Task: estimate the HSE06 result for Mo3Pt2N (P4132) (remark: doubtful: it includes the strain energy of another functional's geometry).
Answer: heat of formation -0.38 eV per atom

Q: What does TM give for ordered LiTiPtAl0.25Ga0.75 (I4mm)?
A: The density of electronic states g(E) within roughly 0.4 eV on either side of the Fermi level is 0.458 states/eV per atom.

Task: estimate the MGGAC result for substitutional aluminum on the silicon site (Al_Si) in Cs2CoSiO4 (Cmc21) (sublattice concentration 1/4).
Answer: net spin magnetisation per cell 13 Bohr magnetons and highest spin moment of any atom 2.837 Bohr magnetons

Q: What does r²SCAN give for substitutional germanium on the indium site (Ge_In) in ordered LiIn0.5Ga0.5S2 (I-4) (sublattice concentration 1/4)?
A: The net spin magnetisation per cell is 1 Bohr magnetons and the highest spin moment of any atom is 0.196 Bohr magnetons.

Task: estimate the LDA+U result for MgMn2F6 (0001) (R-3) (10.1 Å thick film).
Answer: highest spin moment of any atom 4.558 Bohr magnetons

Task: estimate the mBEEF result for SrCoSi (P4/nmm) (remark: doubtful: it includes the strain energy of another functional's geometry).
Answer: heat of formation -0.40 eV per atom

Task: estimate the PBEsol result for ordered Na0.25Li0.75BeSb (I4mm).
Answer: average volume per atom 18.6 Å³ per atom

Q: What does GW (G₀W₀@r2SCAN) give for Ga7P2As2Sb3 (Cm)?
A: The calculated max. energy gap near EF is 0.767 eV and the calculated HOMO-LUMO gap is 0.767 eV.